Simulation summary

SnZrO3 (R-3), Mg_i defect
functional: the study of a defect (r2SCAN+rVV10, against HSE06's band edges)
ΔHf of the defect at EF = E_VBM + Eg/2 in its most favorable growth limit: 2.42 eV
formation energy of the interstitial with the Fermi level at midgap, referenced to the pure element: -0.70 eV

gallium tantalate (Pnc2), Ag_Ga defect
functional: the study of a defect (r2SCAN, against HSE06's band edges)
ΔHf of the defect at EF = E_VBM + Eg/2 in its most favorable growth limit: 2.01 eV